DFT results

Task: estimate the LAK on r2SCAN geometries result for an In atom (bonded to 6 O; 2.56 Å from the defect) at interstitial H (charge +1; as a hydroxyl; nearest metals Zn at 2.4 Å, Ga at 2.5 Å, Ga at 2.5 Å, In at 2.6 Å and In at 3.0 Å) in low-density amorphous structure of InGaZnO₄ at 5.53 grams per cubic centimetre (remark: such values missed their lab check, which had only other elements; a learned potential made the glass).
Answer: nuclear quadrupole interaction constant C_Q(¹¹⁵In) 235 MHz